{"compound": "europium(II) borohydride (Eu(BH4)2)", "space_group": "Pbcn, orthorhombic", "method": "r²SCAN", "electron effective mass along [001] [m₀]": 0.63, "conduction-band effective mass along b [m₀]": 1.1, "electron effective mass along the a axis [m₀]": 2.2}
{"compound": "KAgZnCl5", "space_group": "C2/c, monoclinic", "method": "r²SCAN+rVV10", "conduction-band effective mass at 10° from the normal to the (001) plane [m₀]": 0.33, "electron effective mass me* at 10° from a [m₀]": 2.1, "conduction-band effective mass along b [m₀]": 8.4}
{"compound": "KAg2(SeO3)2", "space_group": "P-1, triclinic", "method": "r²SCAN", "conduction-band effective mass at 10° from the normal to the (001) plane [m₀]": 9.2, "me* at 19° from the (010) plane normal [m₀]": 21, "electron effective mass me* at 10° from a [m₀]": 48}
{"compound": "Li2SrPaCl8", "space_group": "Cmmm, orthorhombic", "method": "r²SCAN+rVV10", "electron effective mass along [001] [m₀]": 4.2, "electron effective mass along the a axis [m₀]": 30, "conduction-band effective mass along b [m₀]": 36}
{"compound": "C19H14NOPS", "space_group": "P-1, triclinic", "method": "r²SCAN+rVV10", "electron effective mass at 13° from the b axis [m₀]": 16, "conduction-band effective mass at 9° from the normal to the (001) plane [m₀]": 20, "electron effective mass me* at 9° from a [m₀]": 33}
{"compound": "Li2VF4", "space_group": "Imma, orthorhombic", "method": "r²SCAN+U", "conduction-band effective mass along b [m₀]": 0.65, "electron effective mass along the a axis [m₀]": 0.69, "electron effective mass along [001] [m₀]": 0.81}
{"compound": "Mn2ZrF8", "space_group": "C2/m, monoclinic", "method": "r²SCAN+U", "conduction-band effective mass along b [m₀]": 12, "conduction-band effective mass along the bc-plane normal [m₀]": 12, "electron effective mass along [001] [m₀]": 15}
{"compound": "Ca3GeTe4", "space_group": "Pmn21", "method": "r²SCAN+rVV10", "conduction-band effective mass along b [m₀]": 0.21, "electron effective mass along [001] [m₀]": 0.21, "electron effective mass along the a axis [m₀]": 28}